Computed values

When Ag2CdSnSe4 in Pc is calculated with phonons at Γ and the response to a field (r²SCAN), the total (electronic + ionic) dielectric constant passed to AMSET is 11.2 and the effective polar-optical-phonon (POP) energy is 21 meV.
We ran phonons at Γ and the response to a field (r²SCAN+rVV10) on copper tantalum telluride in P-43m (temperature: 900, bands: hse06, carriers: electrons, doping: 19) and found that its total (electronic + ionic) dielectric constant passed to AMSET is 9.2 and its effective polar-optical-phonon (POP) energy is 17 meV.
When BaAgCuSiTe4 in I-4 (temperature: 600, bands: hse06, carriers: holes, doping: 19) is calculated with phonons at Γ and the response to a field (r²SCAN), the total (electronic + ionic) dielectric constant passed to AMSET is 12.5 and the effective polar-optical-phonon (POP) energy is 15 meV.
When LiTaN2 in R-3m (temperature: 300, carriers: holes, doping: 19) is calculated with phonons at Γ and the response to a field (r²SCAN+rVV10), the total (electronic + ionic) dielectric constant passed to AMSET is 238.4 and the effective polar-optical-phonon (POP) energy is 77 meV.
When Ba2CdAsP in Cmc2_1 is calculated with phonons at Γ and the response to a field (r²SCAN+rVV10), the total (electronic + ionic) dielectric constant passed to AMSET is 17.0 and the effective polar-optical-phonon (POP) energy is 24 meV.
We ran phonons at Γ and the response to a field (r²SCAN) on Pb2Ce2N2Se3 in R-3m (temperature: 600, bands: hse06, carriers: electrons, doping: 19) and found that its total (electronic + ionic) dielectric constant passed to AMSET is 47.8 and its effective polar-optical-phonon (POP) energy is 28 meV.
When ordered Hg0.75Zn0.25S in I-42m (temperature: 600, bands: hse06, carriers: electrons, doping: 19) is calculated with phonons at Γ and the response to a field (r²SCAN+rVV10), the total (electronic + ionic) dielectric constant passed to AMSET is 19.0 and the effective polar-optical-phonon (POP) energy is 21 meV.
We ran phonons at Γ and the response to a field (r²SCAN) on SrCuP3 in P2_12_12_1 (temperature: 600, bands: hse06, carriers: holes, doping: 19) and found that its total (electronic + ionic) dielectric constant passed to AMSET is 17.4 and its effective polar-optical-phonon (POP) energy is 19 meV.
When InGaTe5 in I-4 (temperature: 600, bands: hse06, carriers: electrons, doping: 19) is calculated with phonons at Γ and the response to a field (r²SCAN), the total (electronic + ionic) dielectric constant passed to AMSET is 21.7 and the effective polar-optical-phonon (POP) energy is 17 meV.
When Ag2GeTeSe2 in Cmc2_1 (temperature: 600, bands: hse06, carriers: holes, doping: 19) is calculated with phonons at Γ and the response to a field (r²SCAN), the total (electronic + ionic) dielectric constant passed to AMSET is 13.1 and the effective polar-optical-phonon (POP) energy is 17 meV.
When AgCuInGaTe4 in I-4 is calculated with phonons at Γ and the response to a field (r²SCAN+rVV10), the total (electronic + ionic) dielectric constant passed to AMSET is 13.0 and the effective polar-optical-phonon (POP) energy is 21 meV.
We ran phonons at Γ and the response to a field (r²SCAN) on ZrRuOsSi in P4/nmm (temperature: 300, bands: hse06, carriers: holes, doping: 19) and found that its total (electronic + ionic) dielectric constant passed to AMSET is 55.3 and its effective polar-optical-phonon (POP) energy is 38 meV.